HSE06 run on monoclinic hafnium(IV) oxide in #14, Fe_Hf defect, N↑ − N↓ equivalent to 5 μB at q = -1 and 4 μB at q = -2 finished: generalised configuration coordinate offset ΔQ between the -1 and -2 charge states = 1.55 amu^½ Å, peak atomic displacement for the -1/-2 charge-state pair = 0.15 Å
DD-r2SCAN run on alpha-quartz SiO2 in P3221, S on O's site next to a vacancy of O, net spin 1 μB at charge -1 and 0 μB at charge -2, in a metastable form at charge -1 (remark: the same atoms are lower as another defect; it has rearranged away from the named sites) finished: generalised configuration coordinate offset ΔQ between the -1 and -2 charge states = 11.06 amu^½ Å, peak atomic displacement for the -1/-2 charge-state pair = 1.03 Å
DD-r2SCAN run on beta-trisilicon tetranitride, H_i-C_Si associate, net magnetization 1 μB (q = -2), 0 μB (q = -3), metastable geometry for q = -3 (remark: it has rearranged away from the named sites; one charge is never the lowest (negative U)) finished: generalised configuration coordinate offset ΔQ between the -2 and -3 charge states = 2.21 amu^½ Å, peak atomic displacement for the -2/-3 charge-state pair = 0.32 Å
HSE06 run on diamond cubic Si in Fd-3m, Se on Si's site next to interstitial O, net spin 0 μB at charge +2 and 1 μB at charge +1 finished: generalised configuration coordinate offset ΔQ between the +2 and +1 charge states = 0.71 amu^½ Å, peak atomic displacement for the +2/+1 charge-state pair = 0.05 Å